{"formula": "C6H12ClCuNO5", "sg": "Cc", "xc": "r2SCAN+rVV10", "m(N) [μB]": 0.04, "m(Cu) [μB]": 0.65, "m(Cl) [μB]": 0.06}
{"formula": "KNiRhBr6", "sg": "P312", "xc": "r2SCAN+U+rVV10", "m(Ni) [μB]": 1.64, "m(Br) [μB]": 0.04}
{"formula": "YbPa3O8", "sg": "Pm-3m", "xc": "r2SCAN meta-GGA", "m(Yb) [μB]": -0.33, "m(Pa) [μB]": 0.34}
{"formula": "BaSr3Zn3", "sg": "R-3m", "xc": "r2SCAN meta-GGA", "m(Ba) [μB]": 0.05}
{"formula": "Sc7Bi", "sg": "Fm-3m", "xc": "r2SCAN meta-GGA", "m(Bi) [μB]": -0.04}
{"formula": "double perovskite Ba2MnReO6", "xc": "r2SCAN+U", "m(Mn) [μB]": 4.20, "m(Re) [μB]": -0.40}
{"formula": "Ba2Cu3O4Cl2", "sg": "I4/mmm", "xc": "r2SCAN+U", "m(O) [μB]": 0.08}
{"formula": "Y6IrTe2", "sg": "P-62m", "xc": "r2SCAN+rVV10", "m(Ir) [μB]": 0.04}